DFT results

1. barium tetragermanate-type BaSi4O9 (No. 150), Si_{i} defect: r2SCAN, against HSE06's band edges defect's donor level, below the conduction-band bottom 2.47 eV, defect's deepest level, from the nearer band edge 2.68 eV